baddeleyite-type hafnium dioxide, substitutional Nb impurity at the Hf site paired with a substitutional Si impurity at the Hf site, 0 charge state, S = 1/2, symmetry close to C1; DD-PBE0 on HSE06 geometries; net unpaired spin on all hafnium atoms combined 0.04 electrons; net unpaired spin on all niobium atoms combined 0.76 electrons; net unpaired spin on all oxygen atoms combined 0.19 electrons; net unpaired spin on all silicon atoms combined 0.00 electrons